1. diffusion of Ti along the Cu(111)–TaN(0001) coincidence boundary, with N-terminated WC-type TaN, 4:3 surface unit cells, twist angle 30°, in-plane strain in TaN of -0.6% and -0.6%: GGA-PBEsol (remark: the same calculation in r2SCAN missed its lab check; an idealized interface; may depend on the cell's width) energy of the Ti interstitial or interstitialcy above the most stable state of Ti there 2.83 eV